Crystal, Case, Method, Remark, Bond dissociation energy at 0 K [eV]
gas-phase dissociation SnF4(py) → SnF4 + pyridine, py: pyridine, PBE0-D3(BJ)//ωB97X-D3(BJ), not checked against measurements, 1.28
gas-phase dissociation iPr-fmd → (CH3)2CHNCNCH(CH3)2 + H, "parent molecule: the neutral radical of the N,N'-diisopropylformamidinato ligand", ωB97M-V//ωB97X-D3(BJ), not checked against measurements, 1.45